Simulation summary

## rhombohedral RuCo [R-3m]
PBEsol results
average DOS within approximately ±0.2 eV of the Fermi level: 1.388 states/eV per atom
average v_F: 4.024 10⁵ m/s
degree of spin polarisation around E_F: -7.85 %
maximum spin magnetic moment on a single atom: 0.949 Bohr magnetons

## monoclinic VPtTe4 [P2/m], +3% biaxial strain parallel to (100)
LDA (VWN) results
average DOS within approximately ±0.2 eV of the Fermi level: 0.748 states/eV per atom
degree of spin polarisation around E_F: 53.81 %
maximum spin magnetic moment on a single atom: 1.570 Bohr magnetons